Calculated properties

We ran SOGGA on Fe1 Pd3 (Pmmn, no. 59) (spins up-down-up-down) and found that its maximum local spin moment is 3.218 μB and its relative energy ΔE (FM start = 0) is 161.4 meV per Fe atom. Experiment gives Fe1 Pd3 (Cu3Au type, Pm-3m) an ordered moment of 2.73 μB (for Fe, 300 K, neutron diffraction and magnetization).
When copper niobate (P4<sub>2</sub>/mnm, no. 136) is calculated with r2SCAN, the maximum local spin moment is 0.701 μB.